Calculated properties

- GaZr2 (I4/mcm): HSE06 theoretical band gap 0.00 eV; vs measured: band gap = 0 eV (C16, a metal, no gap)
- Au2RbPSe4 (I222), at a pressure of 1.5 GPa: PBEsol theoretical band gap 0.39 eV